Calculated properties

| formula | space group | system | functional | remark | substitution energy [eV] |
|---|---|---|---|---|---|
| HfMoZnZr | P4mm | Ti replacing Zr, sublattice concentration 1/8 | HSE06 | doubtful: it includes the strain energy of another functional's geometry | 0.1 |